crystal, space group, case, method, result, experiment
wurtzite ZnS, #186, uniaxial strain ∥ [11-20]: -2%, DFT-PBEsol, frequency of the lowest Γ-point optical mode (negative values denote imaginary frequencies) 69.86 cm⁻¹; average high-frequency dielectric constant 6.002, "unstrained ZnS (zinc blende, F-43m): electronic permittivity = 5.1"
1T-HfSe2, -, -4.5% isotropic strain within the (0001) plane, PBE+D3(BJ), frequency of the lowest Γ-point optical mode (negative values denote imaginary frequencies) 117.1 cm⁻¹, -
Zr2CN, P4/mmm, -1.5% uniaxial strain along [001], DFT-PBE, frequency of the lowest Γ-point optical mode (negative values denote imaginary frequencies) 215.5 cm⁻¹, -
MoSeTe, #187, -4.5% isotropic strain within the (0001) plane, DFT (LDA), frequency of the lowest Γ-point optical mode (negative values denote imaginary frequencies) 29.54 cm⁻¹, -
BePbSSe, R3m, -, DFT-PBEsol, frequency of the lowest Γ-point optical mode (negative values denote imaginary frequencies) 27.68 cm⁻¹, -
MnZnTi2O6, R3, -, rigid-ion Morse (force field), frequency of the lowest Γ-point optical mode (negative values denote imaginary frequencies) 142.8 cm⁻¹, -
Al2O3, R3m, -, PET-OMat-S+D3(BJ) (machine-learned potential), frequency of the lowest Γ-point optical mode (negative values denote imaginary frequencies) 226.7 cm⁻¹, -
ordered Si0.5Ge0.5, #156, uniaxial strain ∥ [1-100]: -1.5%, DFT-PBE, frequency of the lowest Γ-point optical mode (negative values denote imaginary frequencies) 61.10 cm⁻¹, -
Pb2HfTiO6, Fm-3m, -, DFT-PBEsol, frequency of the lowest Γ-point optical mode (negative values denote imaginary frequencies) -136.2 cm⁻¹, -
SnGe2SiO8, C2/m, -, DFT (LDA), frequency of the lowest Γ-point optical mode (negative values denote imaginary frequencies) 158.1 cm⁻¹, -
ordered InP0.5As0.5, #115, at a pressure of 0.5 GPa, PET-OMAD-S (machine-learned potential), frequency of the lowest Γ-point optical mode (negative values denote imaginary frequencies) 56.86 cm⁻¹, -
In5ScN6, #25, fixed In5AlN6 cell, GFN1-xTB (tight binding), frequency of the lowest Γ-point optical mode (negative values denote imaginary frequencies) 40.59 cm⁻¹, -